First-principles data

tetragonal Fe2IrB (I-4) by r2SCAN => cell volume per atom 11.1 Å³ per atom
monoclinic Zr6C2ON2 (C2/m) by r2SCAN => cell volume per atom 13.6 Å³ per atom